DFT results

compound  symmetry  case  functional  DD-RSH-CAM ionization potential [eV]  electron affinity χ calculated with DD-RSH-CAM [eV]
RbLiO  Cmce  (100) face  DD-RSH-CAM, as a correction to r²SCAN  3.12  -2.41
RbTaNb2O8  P2/c  (100) face  DD-RSH-CAM, as a correction to r²SCAN+rVV10  5.44  -1.01